We ran PBE on Zr₃Si₅C₈ [P4̄] and found that its calculated minimum vertical band gap is 0.381 eV. We ran r2SCAN on hexagonal Gd₂O₃ [P3̄m1] (remark: doubtful) and found that its electron effective mass is 0.73 mₑ. We ran PBEsol+U on TiYTa₂O₈ [C2] and found that its largest atomic spin magnetic moment is 0.908 μ_B. When ordered Sn₁.₅Ge₁.₅P₄ [R3] is calculated with PBE, the lowest q = 0 optical phonon frequency ν_opt (minus sign if imaginary) is 38.97 cm-1. We ran PBEsol on Y₃AlO₆ [Cm] (-1.2% biaxial strain in the (001) plane) and found that its strain energy per atom is 2.728 meV atom⁻¹ and its half-trace of the in-plane stress tensor (compression negative) is -2.437 GPa. When SrAuBi [P63/mmc] (+0.5% biaxial strain in the (10-10) plane) is calculated with PBE, the strain energy per atom is 0.261 meV atom⁻¹ and the half-trace of the in-plane stress tensor (compression negative) is 0.330 GPa. We ran MS2 on Ge2Si5C5 [Cm] (at 8 GPa) (remark: doubtful: the cells may differ in a second way, such as a distortion that only some of them made, so their differences needn't come from the stated change) and found that its density of states within about 0.4 eV of the Fermi energy is 0.241 states/eV per atom. When ordered GeS₀.₅Se₀.₂₅Te₀.₂₅ [Pm] is calculated with rev-vdW-DF2, the heat of formation is -0.2 eV atom⁻¹. When MgZnO2 [P3m1] is calculated with PBE, the V/N is 12 A^3/atom. When ordered In₀.₈Al₀.₂P₀.₄Sb₀.₆ [R3m] (+2.25% biaxial strain in the (0001) plane, other dimensions held) is calculated with MACE-MPA-0 (machine-learned potential), the strain energy per atom is 10.21 meV atom⁻¹ and the half-trace of the in-plane stress tensor (compression negative) is 2.276 GPa. We ran PET-MAD-S 1.6 (machine-learned potential) on CuAu-ordered Ga2SbAs [P-4m2] and found that its V/N is 26 A^3/atom. When a nanosheet of VTe₂ is calculated with r2SCAN, the total magnetic moment per atom is 0.5 μB per atom. When MgMnPt₄ [I4/mcm] is calculated with PBE, the calculated band gap on the k-point mesh, which may exceed the true gap (0 if below 0.1 eV) is 0.00 eV. When AlN [P6₃/mmc] (started as NiAs type) is calculated with PBE, the calculated energy band gap is 4.8 eV. Measurements on AlN (2H, P63mc) find a band gap of 6.2 eV (300 K). We ran LDA on LiMgAlF6 [P-31c] (remark: doubtful: it includes the strain energy of another functional's geometry) and found that its heat of formation is -3.6 eV atom⁻¹. When GaP [R3̄m] is calculated with PBE, the c33 is 174.8 GPa, the c44 is 44.26 GPa, the VRH Poisson's ratio is 0.209, the Vickers hardness (empirical model) is 7.539 GPa, the polycrystalline longitudinal sound velocity is 5.840 km s⁻¹ and the vt (polycrystal) is 3.543 km s⁻¹. Measurements on GaP (F-43m) find a Poisson's ratio of 0.31 (single crystal), a Knoop hardness of 9.45 GPa (25 g load, varies by ±1550 MPa with indenter orientation), a longitudinal speed of sound of 6.32 km/s (298 K) and a transverse speed of sound of 3.75 km/s.